Calculated properties

| Crystal | Case | Method | Remark | Gibbs free energy of the fourth intermediate (adduct) relative to the separated reactants at 25 °C [kJ/mol] | G(TS5) − G(separated reactants) for Ge–N scission and H transfer at 25 °C [kJ/mol] | Free energy of the product complex with respect to the isolated reactants at 25 °C [kJ/mol] |
|---|---|---|---|---|---|---|
| GeF3-NH2 + H2O2 reaction (aq, Ge–N cleavage, O–O retained, cluster model of oxidized Ge nitride surface) | associative attack at 1 molar etchant, with 3 more water molecules included explicitly | ωB97M-V/C-PCM//B3LYP-D4 | this method missed its lab check | -67.6 | 19.5 | -67.5 |